FeCo4Ga3 (space group P4/mmm) by PBEsol -> mean density of states in a window of roughly ±0.4 eV centred on EF 0.588 states/eV per atom, largest local magnetic moment (spin contribution) 2.810 μ_B
Sc2TiGa9 (space group P4/mmm), neutral Ga vacancy (site 2 of 4), 24-atom cell by r2SCAN+rVV10 -> mean density of states in a window of roughly ±0.4 eV centred on EF 0.348 states/eV per atom
RuTeSe (space group P2/m) by B3PW91 (remark: doubtful) -> calculated band-gap energy 0.9 eV
Cd2Zn6S5Te3 (space group P3m1), neutral cadmium-on-tellurium antisite (site 3 of 3), 48 atoms per supercell by HSE12s -> calculated maximum gap around the Fermi energy 0.495 eV, calculated ε(lowest unoccupied) − ε(highest occupied) 0.495 eV
Nb4AsP3 (space group Cm), neutral niobium vacancy (site 1 of 8), 32-atom simulation cell, with respect to the elemental phases by r2SCAN+D3(BJ)+SOC (remark: doubtful: it includes the strain energy of another functional's geometry) -> energy of formation 4.6 eV
HfTa3WC5 (space group I4mm) by PET-OMat-S (machine-learned potential) -> E_f -0.5 eV per atom
Sc5AsSe5 (100) surface (space group C2/m), 17.1 Å thick layer by PBEsol -> calculated band-gap energy 0.0 eV
AgSnSi2Te4 (space group P2/m) by PBEsol -> volume per atom 25 Å3/atom
ZnVO3 (001) surface (space group Pnma), 10.1 Å thick layer by AM05 (remark: doubtful: it includes the strain energy of another functional's geometry) -> surface energy 1.1 J/m2
KTlCl4 (101) surface (space group I41/a), 12.6 Å thick layer by r2SCAN -> ionization potential (IP) 7.3 eV
TiCoPtAl (space group R3m) by HSE06 -> calculated maximum gap around the Fermi energy 0.599 eV, calculated ε(lowest unoccupied) − ε(highest occupied) 0.599 eV, largest local magnetic moment (spin contribution) 1.852 μ_B
Zn5S3Te2 (space group Cm), neutral tellurium-on-zinc antisite (site 2 of 5), 30 atoms per supercell by LDA -> calculated maximum gap around the Fermi energy 0.359 eV, calculated ε(lowest unoccupied) − ε(highest occupied) 0.359 eV
Fr2Te3 (space group Cmc21) by PBEsol -> G_VRH 8.21 GPa, Hill Young's modulus EH 20.69 GPa, ν_VRH 0.259, polycrystalline longitudinal sound velocity 2.012 km s⁻¹, aggregate shear-wave velocity VS 1.147 km s⁻¹
Cr7Fe (space group R-3m) by BEEF-vdW -> mean density of states in a window of roughly ±0.4 eV centred on EF 0.976 states/eV per atom, spin polarization near the Fermi level 13.77 %, largest local magnetic moment (spin contribution) 1.555 μ_B
Sc3SnO (space group P4/mbm) by PBEsol -> E_f -1.6 eV per atom
MgNi2Sb (space group Fm-3m), (110) surface, 6.5 Å film by r2SCAN -> mean density of states in a window of roughly ±0.2 eV centred on EF 0.712 states/eV per atom